First-principles data

We ran r2SCAN+rVV10 on HBr on bare alpha-Al2O3(0001) (coverage 0.73 per nm², reacted: split into Br (on Al) and H (on O), 1 Br-H bond opened) and found that its ΔEc,nl on adsorption (nonlocal dispersion term) is -0.13 eV.
We ran r2SCAN ΔSCF on r2SCAN+rVV10 geometries on an O atom (in C2CoNO3; bonded to C; one of 2 alike) of reacted Co(CO)3(NO) (split into C2CoNO3 (on Co and Si) and CO (on Co)) on bare CoSi2(111), ending in a Si-Co-Si trilayer (coverage 0.91 per nm²) (remark: its lab check passed, but had no case like this; other products may be lower) and found that its EB(O 1s) (EF = 0, calibrated to one experimental line) is 532.68 eV.
We ran BEEF-vdW on rescaled rev-vdW-DF2 geometries on a γ-TiAl(110) slab with one Br-for-Al substitution in the top atomic layer of its Al-terminated surface (Miller indices in the 4-atom cell setting) (remark: the same calculation in rev-vdW-DF2 missed its lab check on pure metals) and found that its substitution energy ΔE_sub (Br source: HBr gas minus 0.5 H2, Al sink: solid Al) is -0.26 eV and its solute segregation energy (zero at the corresponding site 5.5 Å deep, negative where this site is more stable) is -3.08 eV.
We ran r2SCAN+rVV10 on the reaction Hf(NMe2)4 → C8H23HfN4* + H* (by C-H scission; Hf(NMe2)4 = tetrakis(dimethylamido)hafnium) at a full inhibitor layer of pyridine (bound by pyridine → C5H4N* + ½ H2; 4.7 per nm²) on clean Cu(111) (surface cell area 1.48 nm²) (remark: not checked against measurements; the inhibitors move aside, over an unknown barrier) and found that its ETS − E(separated reactants) is 1.92 eV and its activation barrier from the adsorbed state is 2.57 eV.
We ran PBEsol + Boltzmann transport with a constant mean free path on Y2Ni12P7 (space group P-6) (r2SCAN structure) (remark: the same calculation in r2SCAN missed its lab check; so anisotropic that a polycrystal's value can lie far from the mean) and found that its 295 K Hall concentration (unsigned, from the mean Hall coefficient) is 1.24 ×10²² cm⁻³ and its Hall mobility per nanometre of carrier mean free path (T = 295 K) is 1.75 cm² V⁻¹ s⁻¹.
We ran LAK on r2SCAN geometries on an In atom (bonded to 5 O at 2.06 to 2.40 Å) in amorphous phase of In-Ga-Zn-O with 2:2:1 cation stoichiometry (defect-free, melt-quenched sample 3) (remark: such values missed their lab check, which had only other elements; a learned potential made the glass) and found that its nuclear quadrupole interaction constant C_Q(¹¹⁵In) is -295 MHz.
We ran PBEsol + dilute-defect thermodynamics with r2SCAN vibrations on Re on Al's site in Al6Re (space group Cmcm) (site of multiplicity 8 and symmetry 2..) (remark: not checked against measurements) and found that its log10 of the equilibrium defect concentration per lattice site at 400 °C in the stoichiometric crystal is -15.3, its base-10 logarithm of the equilibrium number of defects per lattice site at 400 °C in off-stoichiometric material with 0.2 at.% excess aluminum is -23.3 and its base-10 logarithm of the equilibrium number of defects per lattice site at 400 °C in off-stoichiometric material with 0.2 at.% excess rhenium is -6.3.
When the F_{i}-F_{i} complex in monoclinic indium gallium zinc oxide (space group P2/m, #10) (row-ordered Ga/Zn, charge state -2, at the O site coordinated by 2 Ga (1.90 Å) and 2 Zn (1.99–2.34 Å)) is calculated with r²SCAN (remark: such values missed their lab check, which had only other elements), the Zn 2p initial-state CLS (binding-energy scale, perfect-crystal reference) of one atom at a distance of 3.8 Å from the defect centre is -0.72 eV.
When a random distribution of Mo on the Si sublattice of cubic trimolybdenum silicide (space group Pm-3n, #223) (3.1 defects per 100 lattice sites, i.e. 12% of the Si sublattice) is calculated with PBEsol, the RMS atomic displacement from lattice sites is 0.02 Å and the largest principal strain against the perfect crystal at equal volume (in any cell, uncertain by up to 2 points) is 0.1 %.
We ran r2SCAN-D4//ωB97X-D3(BJ) on the reaction CFI3(g) + e⁻ → CI3⁺(g) + F(g) + 2e⁻ and found that its 0 K thermochemical threshold energy is 11.55 eV.
We ran r2SCAN+rVV10 on the etch step (*Si)(*SiH)2SiCl + H2O(g) → (*Si)(*SiH)SiCl(OH) + *SiH2 (H2O breaking the Si-Si chain bond) on H/Si(110) at a coverage of one H on every top-layer Si atom (cell area 1.25 nm²) and found that its bond length d_Si–O in the product for the bond formed in the reaction is 1.67 Å and its bond length d_Si–H in the product for the bond formed in the reaction is 1.52 Å.
When SiH3N(CH3)2* → SiH2N(CH3)2* + H* on Mo(110) is calculated with rev-vdW-DF2 (remark: this method missed its lab check; it probably has a faster way to split), the activation barrier relative to the adsorbed reactant is 0.04 eV and the transition-state energy relative to the gas-phase reactant is -2.96 eV.
When Co migration by the vacancy mechanism in TaSi2 (space group P6222) (on Ta's site, paired with a vacancy of Ta) is calculated with r²SCAN (remark: not checked against measurements; an upper bound; a lower path may be missing; activation energies built on it missed their lab check), the migration energy along [001] is 5.35 eV, the Em (3D), upper bound is 5.63 eV and the highest transition-state energy among the impurity hops, referenced to the ground-state impurity–vacancy complex is 2.94 eV.
We ran one-shot HSE06 on r2SCAN+rVV10 orbitals and geometries on a free-standing (110) slab of polar orthorhombic (Pca21) HfO2 with 8 cation layers (polar axis along c, 3 HF adsorbed on each surface per 36 Å² cell) (remark: not checked against measurements; sensitive to the arrangement of H; the k-mesh can miss a band edge) and found that its IP (average of both sides) is 8.67 eV, its mean electron affinity of the two faces is 2.35 eV and its computed bandgap (counting any surface states) is 6.32 eV.
When gaseous Mo(CO)3(PH3) (name: tricarbonyl(phosphine)molybdenum) is calculated with ωB97X-D3(BJ), the maximum C–Mo–P valence angle is 175 degrees.
When a single C adatom on bare AlN(10-10) is calculated with PBEsol (remark: not checked against measurements), the atomic adsorption energy with respect to the isolated atom (negative means binding) is -4.874 eV.